First-principles data

Ag2GeS2Te in Cmc21 was studied in DFT (LDA), where its atomic volume equals 24 Å^3/atom. GaY$_{3}$O in Pm$\bar{3}$m, cubic was studied in DFT-r2SCAN, where its computed band gap equals 0.0 eV. CdAgLaAs$_{2}$ in P3m1, trigonal was studied in PET-OMAD-S (machine-learned potential), where its formation enthalpy equals -0.7 eV per atom. Within DFT-PBEsol, Au2CuSn in Pm is found to have an average nearest-neighbor distance at the 7-coordinate Cu site of 2.712 Å. Within DFT (LDA), NiPdSi in P4/nmm, tetragonal is found to have a computed band gap of 0.0 eV. ZnPbSeTe in R3m, rhombohedral was studied in PBEsol+D3(BJ), where its atomic volume equals 33 Å^3/atom. Within DFT-HSE06, Ni$_{3}$Sb in P6$_{3}$/mmc, hexagonal is found to have a mean density of states in a window of roughly ±0.2 eV centred on E$_{F}$ of 0.481 states/eV per atom. W$_{3}$V$_{2}$C$_{5}$ in Amm2, orthorhombic was studied in AM05 (remark: doubtful: it includes the strain energy of another functional's geometry), where its formation enthalpy equals -0.2 eV per atom. Au$_{2}$K$_{3}$CsSb$_{2}$ in Pm, monoclinic was studied in DFT-r2SCAN, where its atomic volume equals 36 Å^3/atom. BiLa$_{3}$Sc$_{4}$O$_{12}$ in P1, triclinic was studied in DFT-HSE06, where its computed E$_{g}$ (direct) equals 4.697 eV. Li$_{2}$Na$_{2}$Cl$_{3}$Br in P4/mmm, tetragonal was studied in LDA (VWN), where its directionally averaged hole effective mass (harmonic mean) equals 1.161 m_e. La$_{3}$KCs$_{2}$TeSe$_{5}$ in Cm, monoclinic was studied in DFT-PBEsol, where its atomic volume equals 35 Å^3/atom. MgTa$_{2}$O$_{6}$ (magnesium ditantalate) in C2/m, monoclinic was studied in PBEsol+U (remark: doubtful), where its effective mass of electrons equals 1.46 m_e. Within DFT-r2SCAN, AgNiTe in P4/nmm, tetragonal (in the NiCuTe lattice) is found to have a ⟨d$_{NN}$⟩ of 2.555 Å and an average nearest-neighbor distance at the 10-coordinate Ag site of 2.779 Å. Within vdW-DF3-opt2, InGaAgLa in F$\bar{4}$3m, cubic is found to have an atomic volume of 23 Å^3/atom. In2TeSSe in Cc was studied in SevenNet-l3i5 (machine-learned potential), where its lowest ω$_{opt}$(Γ) (< 0 if imaginary) equals 30.14 cm-1.